When the hafnium–vacancy complex (Hf_Al–Vac_Al) in θ-aluminium oxide (C2/m, no. 12) (charge +1, spin 3/2, on the Al site with 4 O at a mean 1.77 Å and the Al site with 4 O at a mean 1.77 Å, about Cs symmetry, nucleus: O with 2 Al at 1.80 to 1.89 Å, with the most spin, mean of 2 alike) is calculated with r²SCAN on HSE06 geometries (remark: the ground state is unsure), the CQ(¹⁷O) is -13.1 MHz and the net unpaired spin inside the atomic Voronoi polyhedron is 0.779 electrons.
When Ti on Hf's site in HfO2 (Pca21) (charge -1, spin 1/2, about C1 symmetry, nucleus: O with 1 Ti at 2.03 Å and 2 Hf at 2.10 Å, 2.03 Å from the atom with the most spin) is calculated with r²SCAN on HSE06 geometries (remark: the electron may be partly the host's own), the CQ(¹⁷O) is 1.79 MHz and the net unpaired spin inside the atomic Voronoi polyhedron is 0.010 electrons.
When N on O's site next to N on O's site in ZrSiO4 (I41/amd) (charge -1, spin 1/2, about C1 symmetry, nucleus: O with 1 Si at 1.62 Å and 2 Zr at 2.21 to 2.24 Å, 2.87 Å from the atom with the most spin) is calculated with r²SCAN on HSE06 geometries (remark: this charge is never the stable one; the sign means little, as η is near 1), the CQ(¹⁷O) is 2.35 MHz.
When the silver–vacancy complex (Ag_Zn–Vac_O) in zinc monoxide (ZnO) (charge +2, spin 1/2, about Cs symmetry, nucleus: O with 4 Zn at 1.90 to 2.08 Å, 3.02 Å from the atom with the most spin) is calculated with r²SCAN on HSE06 geometries, the CQ(¹⁷O) is -0.84 MHz and the net unpaired spin inside the atomic Voronoi polyhedron is 0.015 electrons.
When La on Zr's site next to Ta on Zr's site in monoclinic ZrO2 (P21/c) (charge -1, spin 1/2, about C1 symmetry, nucleus: O with 3 Zr at 2.09 to 2.36 Å, 1 Ta at 2.23 Å and 1 O at 2.39 Å, 2.23 Å from the atom with the most spin) is calculated with HSE06 hybrid DFT (remark: the sign means little, as η is near 1), the CQ(¹⁷O) is 1.33 MHz and the η is 1.
We ran PBEsol on HSE06 geometries on Ta on Hf's site next to a vacancy of O in HfZrO4 (Pc) (polar orthorhombic phase, Hf and Zr in alternate (001) planes, charge -2, spin 1/2, on the O site with 1 Hf and 2 Zr at a mean 2.11 Å, about C1 symmetry, nucleus: O with 2 Zr at 2.03 to 2.16 Å and 1 Hf at 2.09 Å, 3.61 Å from the atom with the most spin) (remark: the sign means little, as η is near 1) and found that its CQ(¹⁷O) is 0.99 MHz.
We ran r²SCAN on HSE06 geometries on the iron–lithium complex (Fe_Ga–Li_Ga) in beta-gallia (charge -2, spin 5/2, on the Ga site with 6 O at a mean 2.00 Å and the Ga site with 6 O at a mean 2.00 Å, about C1 symmetry, nucleus: O with 1 Ga at 1.79 Å, 1 Fe at 1.86 Å and 1 Li at 2.06 Å, 1.86 Å from the atom with the most spin) and found that its CQ(¹⁷O) is -3.93 MHz and its net unpaired spin inside the atomic Voronoi polyhedron is 0.251 electrons.
When the nitrogen–titanium complex (N_O–Ti_Mg) in magnesium monoxide (MgO) (charge -1, spin 1, about C2 symmetry, nucleus: O with 5 Mg at 2.05 to 2.11 Å and 1 Ti at 2.20 Å, 2.2 Å from the atom with the most spin) is calculated with r²SCAN on HSE06 geometries, the CQ(¹⁷O) is -0.55 MHz and the net unpaired spin inside the atomic Voronoi polyhedron is 0.035 electrons.